DFT results

compound	space group	system	method	result
CaMgIn$_{2}$	Fm$\bar{3}$m	-	DFT (r2SCAN)	mean phonon frequency 121 cm-1; Debye temperature of the mean phonon frequency 232 K; widest phonon gap 54 cm-1; zero point energy 22.5 meV/atom; isochoric specific heat at 298 K 0.328 J/(g K)
gadolinium manganese aluminum sulfide Gd3MnAlS7	P63, #173	temp. 300 K	DFT (r2SCAN)	frequency below which heat is carried (50%) 35 cm-1; frequency below which heat is carried (90%) 75 cm-1
CuAlSeS	I212121	-	DFT (r2SCAN)	strongest Raman line 282 cm-1; strongest Raman line percent of area 40; strongest Raman line efficiency 1000 ×10⁻⁹ per cm per sr; total Raman efficiency 2600 ×10⁻⁹ per cm per sr; mean electronic permittivity 6.47
C14 ZrAl2	P63/mmc	-	DFT (r2SCAN)	rms displacement along one axis at 298 K (Zr) 0.060 Å; rms displacement along one axis at 298 K (Al) 0.073 Å